Computed values

- Ir(111), with a quarter layer of O in fcc hollows (2×2), surface Ir atom (bonded to H and 9 Ir, and to B of the adsorbate; 1.1 Å below the adsorbate-free surface's top heavy atom; one of 2 alike) beside reacted BH3 (split into B (on Ir and O), 2 × H (on Ir) and OH (with O from the slab, with no bond to the surface)), coverage 0.98 per nm²: r2SCAN on r2SCAN+rVV10 geometries (remark: other products may be lower) net Bader charge of the iridium atom in the ground state -0.17 e, Bader charge on core-ionised Ir, counting the hole's positive charge -0.33 e, spread of initial-state Ir 4f7/2 binding-energy shifts over like sites (maximum minus minimum) 0.20 eV